- α-cristobalite SiO₂(101) surface with 4.9 single silanol groups/nm², reaction O-BBr2* + H2O → O-BBr(OH)* + HBr (co-reactant's ligand exchange; following O-H* + BBr3 → O-BBr2* + HBr; the grafted B is bonded to one O of the surface), computational cell spanning 1.63 nm^2: transition-state theory on RPBE//r2SCAN+rVV10 (remark: r2SCAN+rVV10 missed its lab check on barriers) log10 of the rate of crossing the barrier in s⁻¹ (from the gas at 1 Torr, per free site, 300 °C) 2.0, log10 of the rate of crossing the barrier in s⁻¹ (from the gas at 1 Torr, per free site, 400 °C) 1.8, log10 of the rate constant of crossing the barrier in s⁻¹ (from the adsorbed state, 100 °C) 9.2, log10 of the rate constant of crossing the barrier in s⁻¹ (from the adsorbed state, 200 °C) 10.0, log10 of the rate constant of crossing the barrier in s⁻¹ (from the adsorbed state, 300 °C) 10.4, log10 of the rate constant of crossing the barrier in s⁻¹ (from the adsorbed state, 400 °C) 10.8
- Ge(111), with one H on each top Ge atom, etch step (*Ge)GeBr3 + H2O(g) → *GeH + GeBr3(OH)(g) (H2O breaking the last Ge-Ge back bond), 1.25 nm² cell: transition-state theory on HSE06-D3(BJ)//r2SCAN+rVV10 with a ωB97M-V cluster correction (remark: r2SCAN+rVV10 missed its lab check on barriers; a barrierless path may exist; a lower path may exist; its electronic state is in doubt) log10 of the rate of crossing the barrier in s⁻¹ (from the gas at 1 Torr, per free site, 25 °C) -37.0, log10 of the rate of crossing the barrier in s⁻¹ (from the gas at 1 Torr, per free site, 250 °C) -20.1, log10 of the rate of crossing the barrier in s⁻¹ (from the gas at 1 Torr, per free site, 600 °C) -11.0, log10 of the rate constant of crossing the barrier in s⁻¹ (from the adsorbed state, 25 °C) -31.5, log10 of the rate constant of crossing the barrier in s⁻¹ (from the adsorbed state, 250 °C) -13.4
- β-Si3N4(0001) with 6.0 NH2 and 6.0 NH per nm², reaction Ta-N-H* + Si2Cl6 → Ta-N-Si(SiCl3)Cl2* + HCl (next cycle's ligand exchange; following N-H* + TaCl5 → N-TaCl4* + HCl and then N-TaCl4* + NH3 → N-TaCl3(NH2)* + HCl and then N-TaCl3(NH2)* + NH3 → N-TaCl2(NH2)2* + HCl and then N-TaCl2(NH2)2* + NH3 → N-TaCl(NH2)3* + HCl and then N-TaCl(NH2)3* + NH3 → N-Ta(NH2)4* + HCl; the grafted Ta is bonded to one NH of the surface; SiCl3 = trichlorosilyl), 1.50 nm² cell: transition-state theory on RPBE//r2SCAN+rVV10 (remark: r2SCAN+rVV10 missed its lab check on barriers; a higher saddle may lie on the way) log10 of the rate of crossing the barrier in s⁻¹ (from the gas at 1 Torr, per free site, 300 °C) -8.2, log10 of the rate of crossing the barrier in s⁻¹ (from the gas at 1 Torr, per free site, 400 °C) -7.1
- hydrogen-terminated Si(001)-2×1 surface with SB steps in the rebonded configuration, reaction Ge2H6(g) + H* → GeH3* + GeH4(g) (exchange with a surface group; the molecule's Ge atom gives one of its own H atoms to the leaving group, and takes the surface's) at a surface Si atom that is rebonded to a step, 4.73 nm² simulation cell: transition-state theory on RPBE//r2SCAN+rVV10 (remark: not checked against measurements) log10 of the rate of crossing the barrier in s⁻¹ (from the gas at 1 Torr, per free site, 400 °C) -9.3, log10 of the rate of crossing the barrier in s⁻¹ (from the gas at 1 Torr, per free site, 600 °C) -6.3, log10 of the rate of crossing the barrier in s⁻¹ (from the gas at 1 Torr, per free site, 800 °C) -4.4, log10 of the rate of crossing the barrier in s⁻¹ (from the gas at 1 Torr, per free site, 1000 °C) -3.1
- otherwise H-covered 4H-SiC(000-1) with bilayer steps, reaction H(g) + CH3* → CH4(g) (abstraction by a radical) at a surface Si atom at a step's edge, a neighbouring Si bears H, 2.62 nm² cell: transition-state theory on HSE06-D3(BJ)//r2SCAN+rVV10 (remark: r2SCAN+rVV10 missed its lab check on barriers) log10 of the rate of crossing the barrier in s⁻¹ (from the gas at 1 Torr, per free site, 1100 °C) 2.3, log10 of the rate of crossing the barrier in s⁻¹ (from the gas at 1 Torr, per free site, 1350 °C) 2.8, log10 of the rate of crossing the barrier in s⁻¹ (from the gas at 1 Torr, per free site, 1600 °C) 3.2
- Si0.5Ge0.5(100)-(2×1), with one Cl on each dimer atom, etch step H(g) → H (on the site's neighbour Si), with none of the surface's bonds parted (the first reaction of H• near the Si-Si back bond of (*Si)2SiCl2; once the site has reacted with 1 Cl2), near the site: one Si that starts bonded to Si at 2.33, Si at 2.35, Si at 2.35 and Ge at 2.41 Å, 1.22 nm² cell: transition-state theory on r2SCAN+rVV10 (remark: this method missed its lab check on barriers; another bond may react more easily; includes the strain of a crowded layer; one random arrangement of the alloy; semilocal DFT tends to lower or remove radicals' barriers; the saddle may be that of another motion) log10 of the rate of crossing the barrier in s⁻¹ (from the gas at 1 Torr, per free site, 25 °C) 4.5, log10 of the rate of crossing the barrier in s⁻¹ (from the gas at 1 Torr, per free site, 250 °C) 4.8, log10 of the rate of crossing the barrier in s⁻¹ (from the gas at 1 Torr, per free site, 600 °C) 5.0
- amorphous Al2O3 with 7.2 OH per nm², etch step *Al + *OH + HF(g) → *Al-F + H2O(g) (HF turning OH into H2O), 1.11 nm² cell: transition-state theory on HSE06-D3(BJ)//r2SCAN+rVV10 (remark: not checked against measurements; a barrierless path may exist; one patch of a glass that a learned potential made; other bonds change too; the products lie above the transition state; the surface is metastable, as it has a lower form) log10 of the rate of crossing the barrier in s⁻¹ (from the gas at 1 Torr, per free site, 600 °C) 4.4, log10 of the rate constant of crossing the barrier in s⁻¹ (from the adsorbed state, 25 °C) 6.3, log10 of the rate constant of crossing the barrier in s⁻¹ (from the adsorbed state, 250 °C) 8.5, log10 of the rate constant of crossing the barrier in s⁻¹ (from the adsorbed state, 600 °C) 9.7
- otherwise H-passivated Ge(001)-2×1 surface, reaction SiH3CH3(g) → SiH3* + CH3* (dissociative adsorption; SiH3 goes to the Sn atom and CH3 to the Ge atom) at neighbouring atoms of two dimers in one row (bare Ge and bare Sn), 2.56 nm² simulation cell: transition-state theory on HSE06-D3(BJ)//r2SCAN+rVV10 with a ωB97M-V cluster correction (remark: r2SCAN+rVV10 missed its lab check on barriers) log10 of the rate of crossing the barrier in s⁻¹ (from the gas at 1 Torr, per free site, 300 °C) -6.4, log10 of the rate of crossing the barrier in s⁻¹ (from the gas at 1 Torr, per free site, 400 °C) -5.2, log10 of the rate of crossing the barrier in s⁻¹ (from the gas at 1 Torr, per free site, 500 °C) -4.4, log10 of the rate constant of crossing the barrier in s⁻¹ (from the adsorbed state, 300 °C) -0.4, log10 of the rate constant of crossing the barrier in s⁻¹ (from the adsorbed state, 400 °C) 1.4, log10 of the rate constant of crossing the barrier in s⁻¹ (from the adsorbed state, 500 °C) 2.7
- clean anatase TiO₂ (101) surface, reaction N2H4 → NHNH2* + H* (dissociative adsorption), computational cell spanning 1.16 nm^2: transition-state theory on r2SCAN+rVV10 (remark: this method missed its lab check on barriers; a higher saddle may lie on the way) log10 of the rate of crossing the barrier in s⁻¹ (from the gas at 1 Torr, per free site, 400 °C) 4.1, log10 of the rate constant of crossing the barrier in s⁻¹ (from the adsorbed state, 100 °C) -0.8, log10 of the rate constant of crossing the barrier in s⁻¹ (from the adsorbed state, 200 °C) 1.9, log10 of the rate constant of crossing the barrier in s⁻¹ (from the adsorbed state, 300 °C) 3.7, log10 of the rate constant of crossing the barrier in s⁻¹ (from the adsorbed state, 400 °C) 4.9
- bare β-Ga2O3(010), etch step *Ga + *OH + HCl(g) → *Ga-Cl + H2O(g) (HCl turning OH into H2O; once the site has reacted with 1 HCl), 1.37 nm² cell: transition-state theory on HSE06-D3(BJ)//r2SCAN+rVV10 (remark: not checked against measurements; a barrierless path may exist; the products lie above the transition state; the surface is metastable, as it has a lower form) log10 of the rate of crossing the barrier in s⁻¹ (from the gas at 1 Torr, per free site, 25 °C) 4.0, log10 of the rate of crossing the barrier in s⁻¹ (from the gas at 1 Torr, per free site, 250 °C) 3.4, log10 of the rate of crossing the barrier in s⁻¹ (from the gas at 1 Torr, per free site, 600 °C) 3.1, log10 of the rate constant of crossing the barrier in s⁻¹ (from the adsorbed state, 25 °C) 8.6, log10 of the rate constant of crossing the barrier in s⁻¹ (from the adsorbed state, 250 °C) 9.7, log10 of the rate constant of crossing the barrier in s⁻¹ (from the adsorbed state, 600 °C) 10.3
- HfF₄(1̄11) surface, ligand transfer F* + HCl → Cl* + HF, which hands Cl to a top Hf atom (originally bonded to 6 F), in-plane supercell area: 1.78 nm2: transition-state theory on HSE06-D3(BJ)//r2SCAN+rVV10 (remark: r2SCAN+rVV10 missed its lab check on barriers; the barrier may be largely the molecule's release from another site; the products lie above the transition state) log10 of the rate of crossing the barrier in s⁻¹ (from the gas at 1 Torr, per free site, 150 °C) 2.1, log10 of the rate of crossing the barrier in s⁻¹ (from the gas at 1 Torr, per free site, 250 °C) 2.1, log10 of the rate of crossing the barrier in s⁻¹ (from the gas at 1 Torr, per free site, 350 °C) 2.1, log10 of the rate constant of crossing the barrier in s⁻¹ (from the adsorbed state, 150 °C) 8.3, log10 of the rate constant of crossing the barrier in s⁻¹ (from the adsorbed state, 250 °C) 9.1, log10 of the rate constant of crossing the barrier in s⁻¹ (from the adsorbed state, 350 °C) 9.7